Calculations on an In atom (bonded to 5 O; 2.54 Å from the defect) at an O vacancy (charge +2; the missing O was bonded to 2 In and 1 Ga; nearest metals Ga at 1.7 Å, In at 2.5 Å, In at 2.7 Å, Zn at 3.1 Å and In at 3.4 Å) in InGaZnO4 in a low-density amorphous state at 4.75 g/cm³ with LAK on r2SCAN geometries (remark: such values missed their lab check, which had only other elements; a learned potential made the glass) yield a QCC C_Q for In-115 of 395 MHz.